First-principles data

Task: estimate the r2SCAN on r2SCAN+rVV10 geometries result for an isolated slab of 8 cation layers cleaved from bulk rutile SnO2 (P42/mnm) along the (100) plane (bare) (remark: not checked against measurements).
Answer: surface formation energy (mean of both faces) 1.45 J/m^2, energy difference ΔE relative to the bulk tetragonal rutile (P42/mnm) phase 344.3 meV per cation and vacuum-level difference ΔE_vac between the two sides (absolute value) 0.01 eV

Task: estimate the DFT (PBEsol) result for (Zn, Si)-codoped AlN in the rocksalt structure (8.33% and 8.33% of cation sites, respectively) (stress-free, one quasi-random Al40Zn4Si4N48 cell) (remark: not checked against measurements).
Answer: a-axis lattice constant 4.055 Å

Q: What does B2GP-PLYP-D3(BJ)//ωB97X-D3(BJ) give for the gas-phase ion-pair formation e⁻ + Ir(PMe3) → Ir⁻ + PMe3⁺ + e⁻ (remark: not checked against measurements)?
A: The reaction threshold energy from thermochemistry at 0 K is 9.20 eV.

Q: What does rev-vdW-DF2//r2SCAN+rVV10 give for the etch step *HfF5 + *O + HF(g) + HF(g) → *HfF5-F + *O-H + HF(g) (HF splitting its H-F bond over HfF5 and O, with a second HF as the proton's relay) on fluorinated m-HfO2(-111), F areal density 18.3 × 10¹⁴ cm⁻² (1.31 nm² cell) (remark: not checked against measurements; other bonds change too; the barrier may be largely the molecule's release from another site; the product isn't quite the equation's; the surface is metastable, as it has a lower form)?
A: The Ea,reverse relative to an intermediate is 0.44 eV.

Task: estimate the ωB97M-V/SMD//B3LYP-D4 with no outer waters result for aqueous [Cu(NH3)6]²⁺ (octahedral, doublet).
Answer: lowest Wiberg bond order from Cu to ammonia 0.07 and highest Wiberg bond order from Cu to ammonia 0.21

Q: What does ωB97M-V/C-PCM//B3LYP-D4 with no outer waters and a literature proton hydration energy give for the loss of H⁺ from the neutral complex [Co(SO4)(H2O)5] to give [Co(SO4)(OH)(H2O)4]⁻ in water (ligand, in any protonation state: sulfate) (remark: the same calculation in ωB97M-V/SMD missed its lab check)?
A: The ionisation constant pKa at 25 °C is 10.8.

Task: estimate the RPBE//rev-vdW-DF2 result for CCHCHCHC(a) → CHCHCHC(a) + C(a), Al3Sc(111), Al/Sc termination.
Answer: ETS − EIS, with the adsorbed reactant as initial state 1.53 eV

Task: estimate the LDA on rescaled PBEsol geometries result for the loosely packed step along the [11-2] direction on the (111) facet of Ir in Fm-3m (unreconstructed, one layer high, from the vicinal (465) surface with terraces 13.6 Å wide) (remark: the same calculation in r2SCAN+rVV10 missed its lab check).
Answer: energy to form one repeat length of step edge 1460 meV and step energy per unit length 311.6 meV/Å

Task: estimate the rev-vdW-DF2 result for the splitting of surface-bound SiHF2 into surface-bound SiF2 and one hydrogen adatom on the nickel/silicon-terminated (010) face of NiSi (b the shortest axis, c the longest).
Answer: silicon-hydrogen distance in the activated complex (bond being broken) 2.61 Å, magnitude of the imaginary frequency at the transition state in the rigid-slab approximation 376 1/cm, net Bader charge of the adsorbate at the transition state -0.12 e and zero-point energy correction to the forward activation energy -0.08 eV

Task: estimate the rev-vdW-DF2//r2SCAN+rVV10 result for the reaction Hf(NMe2)4 → C8H23HfN4* + H* (by C-H scission; Hf(NMe2)4 = tetrakis(dimethylamido)hafnium) at a full inhibitor layer of chlorotrimethylsilane (bound by SiMe3Cl → SiC3H8Cl* + ½ H2; 1.9 per nm²) on bare ruthenium(0001) (1.57 nm² cell) (remark: not checked against measurements; other bonds change too; the inhibitors move aside, over an unknown barrier).
Answer: ΔE_rxn (separated reactants → adsorbed products) -2.00 eV

Task: estimate the PBEsol ΔSCF on r2SCAN+rVV10 geometries result for a surface O atom (bonded to Si; accepting an H bond from N, accepting an H bond from O; 0.1 Å above the adsorbate-free surface's top heavy atom) beside intact adsorbed HNMe2 on alpha-quartz SiO2(0001) bearing 9.7 geminal silanol groups per square nanometer (coverage 0.70 per nm²) (remark: its lab check passed, but had no case like this).
Answer: O 1s core-level binding energy (CLBE, from the surface's pre-adsorption vacuum level, aligned to one measured peak) 536.29 eV and O 1s BE shift from the substrate signal -1.68 eV

Q: What does HSE06 on r2SCAN geometries give for an O vacancy holding one H (charge 0; as H on metal; the missing O was bonded to 2 In and 1 Ga; nearest metals In at 1.9 Å, Ga at 2.0 Å, In at 2.2 Å, Zn at 3.9 Å and Zn at 3.9 Å) in amorphous InGaZnO4 with a low mass density of 5.53 g cm⁻³ (remark: not checked against measurements; a learned potential made the glass; this form is never the stable one in HSE06)?
A: The standard deviation σ of the entire In, Ga and H hyperfine pattern in ESR is 326.2 mT, the standard deviation of the complete electron paramagnetic resonance line shape from hyperfine coupling to all indium, gallium and hydrogen nuclei but the single largest contributor is 189.3 mT and the fractional spin participation ratio in a supercell of approximately 170 atoms is 0.047.

Task: estimate the r2SCAN+rVV10 result for a Cl atom (bonded to Al and Ni of the surface) of reacted SiMe2Cl2 (split into C2H6ClSi (on Al and Ni) and Cl (on Al and Ni)) on clean (110) surface of NiAl (coverage 1.08 per nm²) (remark: other products may be lower).
Answer: length of the Cl-Al bond to the substrate 2.31 Å, length of the Cl-Ni bond to the substrate 2.38 Å and vertical offset Δz from the highest non-H atom of the pre-adsorption surface 1.9 Å

Task: estimate the ωB97X-D3(BJ) result for an intermediate in the gas-phase exchange of ligands between IrF6 and BH3 to give IrHF5 and BH2F (quartet, whose only reacting bonds are the old Ir-F and the new B-F).
Answer: length of the Ir–F bond that is cleaved in the reaction 2.02 Å, iridium-fluorine bond order from Mayer analysis for the bond that the reaction breaks 0.44, length of the B–H bond that is cleaved in the reaction 5.44 Å, boron-hydrogen bond order from Mayer analysis for the bond that the reaction breaks 0.00, distance between the Ir and H atoms that become bonded in the reaction 4.34 Å and Mayer bond order of the Ir–H bond formed in the reaction 0.00

Q: What does ωB97X-D3(BJ) give for gaseous CaS (name: calcium monosulfide)?
A: The Hirshfeld charge of the calcium atom is 0.76 e and the Hirshfeld charge of the sulfur atom is -0.76 e.

Task: estimate the transition-state theory on optB88-vdW//r2SCAN+rVV10 result for the reaction nPrCOOH → C4H7O2* + H* (by O-H scission; nPrCOOH = butanoic acid) on a-Al2O3 slab with 7.2 surface OH per nm² (1.11 nm² cell, gas at 10 Pa) (remark: r2SCAN+rVV10 missed its lab check on sticking probabilities; one patch of a glass that a learned potential made; the slab has a lower form; with estimated vibrations).
Answer: common logarithm of the forward reaction rate coefficient (per second, from the adsorbed state) at 250 °C 10.2

Task: estimate the r2SCAN meta-GGA result for an interstitial Ru atom (Ru_i) in wurtzite GaN (net spin 1 μB at charge +1 and 0 μB at charge 0, in a metastable form at charge +1) (remark: one charge is never the lowest (negative U); the spin is unsure; such energies were too low in their lab check).
Answer: vertical transition energy for radiative electron capture, initial charge state +1 0.07 eV, vertical photoionisation energy for electron release from charge state 0 1.02 eV, vertical emission energy for radiative hole capture at charge state 0 1.34 eV and vertical photoionization energy for hole emission from charge state +1 2.29 eV

Q: What does ωB97M-V/SMD//B3LYP-D4 give for aqueous Si–N bond cleavage by HF and H3O⁺ at a Si(OH)-NH corner site of the Si4(NH)6 cage model of silicon nitride (other corners H-terminated) (3 further explicit waters, etchant at 1 mol/L, its parts already together, direct path with no adduct) (remark: this method missed its lab check)?
A: The electronic complexation energy (reactant complex minus separated reactants) is -98.4 kJ mol⁻¹, the electronic energy of the transition state relative to the separated reactants (Si-F forms and Si-N breaks) is -90.4 kJ/mol and the ΔEel(separated reactants → product complex) is -227.1 kJ mol⁻¹.

Task: estimate the PBEsol + a wind-force scattering model result for the vacancy-mediated Al self-diffusion jump in Pd2Al3 in P-3m1 (2.86 Å jump with fractional vector 0.33, 0.67, -0.29, from the 2d Al site to an equivalent one) (remark: the same calculation in r2SCAN missed its lab check; its sign is often wrong in transition metals).
Answer: wind effective valence times resistivity, K, with the current parallel to the atomic jump (negative sign for a wind force along the electron flow) -121 μΩ·cm

Q: What does ωB97M-V/SMD//B3LYP-D4 give for the aqueous cleavage of the Ge-Ge bond of Ge(OH)3-GeH3 (a cluster model of germanium) by HF2⁻ (3 further explicit waters, etchant at 1 mol/L, an alternative to the lowest path found, associative path) (remark: this method missed its lab check; ωB97M-V's barriers for Ge and SiGe are far above those from measured etch rates)?
A: The free energy of activation ΔG_act (25 °C, max. rise from reactants or any prior minimum) is 139.1 kJ mol⁻¹.

Q: What does HSE06 (partly with r2SCAN force constants) + T-matrix and Boltzmann transport give for Ta on B's site in zinc-blende BP in F-43m (charge +2, Ta relaxed off the site, no free-carrier scattering, 1e20 defects/cm³) (remark: the same calculation in r2SCAN missed its lab check on dopants that give free carriers; from a small supercell, whose images affect the defect strongly)?
A: The lattice thermal conductivity at room temperature with a boundary scattering length of 20 nm is 24.1 W/m·K, the lattice thermal conductivity at room temperature with a boundary scattering length of 100 nm is 46.6 W/m·K and the lattice thermal conductivity at room temperature with a boundary scattering length of 1000 nm is 65.9 W/m·K.

Task: estimate the r2SCAN with semicore states result for a Zn atom (bonded to 5 O at 1.93 to 2.32 Å) in amorphous indium gallium zinc oxide with an atomic ratio of In:Ga:Zn = 3:1:2 (defect-free, quenched sample 7) (remark: such values missed their lab check; a learned potential made the glass).
Answer: zinc-67 quadrupolar coupling C_Q 21.2 MHz

Q: What does ωB97M(2)//PBE0-D3(BJ) give for the gas-phase reaction BiMe2I → BiMe2 + I (remark: not checked against measurements)?
A: The bond dissociation enthalpy at 298 K is 223.1 kJ mol⁻¹.

Q: What does r2SCAN+rVV10 give for the reaction SiCl2(g) → SiCl2* (addition to dangling bonds; the Si atom bridges the two sites) at two bonded surface atoms (bare Ge and bare Ge) on otherwise H-covered Ge(110) (1.36 nm² cell)?
A: The ΔZPE of reaction (separated reactants → product) is 0.07 eV.